DFT results

- W4Mo2Ir3Ag3 [Pm]: PET-OMAD-S (machine-learned potential) (remark: without LO-TO splitting) top optical phonon 237 cm-1